Calculated properties

According to r²SCAN+D4, Sc3Ta2S10 (space group C2/m) has a crystallographic density Dx of 4.19 g/cm3 and a signed distance to the hull of all other phases (positive above) of 63 meV/atom.
According to HSE, Ga8Te3S5 (space group R3m) has a calculated minimum vertical gap between the valence and conduction bands of 1.60 eV and a calculated Eg (with SOC) of 1.43 eV.
According to HSE, indium titanium oxide (In2Ti5O12) (space group C2/m) has a calculated minimum vertical gap between the valence and conduction bands of 3.00 eV.
At the r²SCAN level, the Zr-Ir compound ZrIr (space group Pmma) shows a magnetic moment of 0.00 μB/atom.
According to r²SCAN, indium aluminum phosphide (In3AlP4) (space group P-43m) has a crystallographic density Dx of 4.24 g/cm3, a signed distance to the hull of all other phases (positive above) of 10 meV/atom and an E_coh per atom of 3.51 eV/atom.
Experiment gives PbTiO3 (P4mm) a density of 7.9 g/cm³ (single crystal). At the r²SCAN level, cubic PbTiO3 (space group Pm-3m) shows a crystallographic density Dx of 8.26 g/cm3 and an E_coh per atom of 5.72 eV/atom.
At the r²SCAN level, the Sr-In compound Sr4In (space group P21/c) shows a V/N of 47.8 Å³/atom.
At the r²SCAN+rVV10 level, Nb2PS2 (space group P63/mmc) shows a bulk modulus B0 of 74 GPa.
At the r²SCAN+rVV10 level, CdInO(OH)2F (space group Cm) shows a bulk modulus B0 of 80 GPa.
According to r²SCAN+U, copper platinum tantalum oxide (Cu3Pt2Ta2O12) (space group Pn-3) has a calculated electronic band gap of 1.61 eV.
According to r²SCAN+rVV10, LaI2Cl (space group Cmcm) has a formation energy per atom of -2.11 eV/atom.
Measurements on Zn2TiO4 (cubic inverse spinel, Fd-3m) find an optical gap of 3.56 eV (direct Tauc plot, phase assigned within multiphase powder, diffuse reflectance Tauc plot). At the HSEsol level, Zn2TiO4 (space group R-3) shows a calculated electronic band gap of 5.07 eV.